First-principles data

We ran MACE-MPA-0 (machine-learned potential) on Rb₃Cs₃Cl₂Br₄ (C2, monoclinic) and found that its bulk modulus K is 12 GPa. When Pt₄Se₃S (I-42m, tetragonal) is calculated with GGA-PBEsol, the bulk modulus K is 126 GPa. We ran GW (G0W0@HSE06) on GaAsSiSe (P3m1) and found that its calculated lowest direct bandgap is 2.247 eV. When Rb3AuCl2 (I4/mmm) is calculated with GGA-PBEsol, the bulk modulus K is 14 GPa.